compound; symmetry; functional; result; measured
tetragonal NiTc; I41/amd; r2SCAN; "density ρ 10.52 g cm⁻³; ΔE vs. competing phases 92 meV/atom; crystal binding energy relative to isolated atoms 5.44 eV per atom; N(E_F) 0.93 per eV per atom"; -
orthorhombic TiLa2N3; Cmcm; r2SCAN; "density ρ 6.65 g cm⁻³; ΔE vs. competing phases 157 meV/atom; crystal binding energy relative to isolated atoms 6.00 eV per atom; N(E_F) 0.42 per eV per atom"; -
YVO3; Pnma; r²SCAN+U; "density ρ 5.53 g cm⁻³; ΔE vs. competing phases -48 meV/atom"; -
monoclinic Ti4YN6; C2; r2SCAN; "density ρ 4.90 g cm⁻³; ΔE vs. competing phases 138 meV/atom; crystal binding energy relative to isolated atoms 6.38 eV per atom; N(E_F) 0.20 per eV per atom"; -
trigonal HgGeTe; P3m1; r²SCAN+rVV10; "density ρ 8.21 g cm⁻³; ΔE vs. competing phases 131 meV/atom; crystal binding energy relative to isolated atoms 2.41 eV per atom; N(E_F) 0.21 per eV per atom"; -
o-MgB12C2; -; r2SCAN; "density ρ 2.72 g cm⁻³; ΔE vs. competing phases -37 meV/atom; crystal binding energy relative to isolated atoms 6.28 eV per atom"; -
orthorhombic MnScSi2; Pbam; r2SCAN; "density ρ 4.36 g cm⁻³; ΔE vs. competing phases 7 meV/atom; crystal binding energy relative to isolated atoms 4.74 eV per atom; N(E_F) 0.29 per eV per atom"; -
monoclinic Ni7Fe5; C2/m; r2SCAN; "density ρ 8.60 g cm⁻³; ΔE vs. competing phases 46 meV/atom; crystal binding energy relative to isolated atoms 4.72 eV per atom; N(E_F) 0.64 per eV per atom"; -
tetragonal Na7O2Cl3; I4/mmm; r2SCAN; "density ρ 2.19 g cm⁻³; ΔE vs. competing phases 13 meV/atom; crystal binding energy relative to isolated atoms 3.14 eV per atom"; -
orthorhombic RuYB2; Pnma; r2SCAN; "density ρ 7.06 g cm⁻³; ΔE vs. competing phases 2 meV/atom; crystal binding energy relative to isolated atoms 6.35 eV per atom; N(E_F) 0.63 per eV per atom"; -
monoclinic Rh2Sr2Si; C2/c; r2SCAN; "density ρ 6.00 g cm⁻³; ΔE vs. competing phases 11 meV/atom; crystal binding energy relative to isolated atoms 4.46 eV per atom; N(E_F) 0.53 per eV per atom"; -
wolframite InTaO4; P2/c; r2SCAN; "density ρ 8.23 g cm⁻³; ΔE vs. competing phases -58 meV/atom; crystal binding energy relative to isolated atoms 6.25 eV per atom"; -
β-Na2S2; -; r²SCAN+rVV10; "density ρ 2.14 g cm⁻³; ΔE vs. competing phases -17 meV/atom; crystal binding energy relative to isolated atoms 3.12 eV per atom"; density = 2.05 g/cm³ (β, Li2O2 type)
monoclinic NiZr2As; P21/m; r2SCAN; "density ρ 7.44 g cm⁻³; ΔE vs. competing phases -15 meV/atom; crystal binding energy relative to isolated atoms 5.66 eV per atom; N(E_F) 0.62 per eV per atom"; -
CuZn2GaTe4; I-42m; r2SCAN; "density ρ 5.76 g cm⁻³; ΔE vs. competing phases 5 meV/atom; crystal binding energy relative to isolated atoms 2.80 eV per atom"; -
triclinic BaSi7P10; P1; r2SCAN; "density ρ 2.87 g cm⁻³; ΔE vs. competing phases -41 meV/atom; crystal binding energy relative to isolated atoms 4.18 eV per atom"; -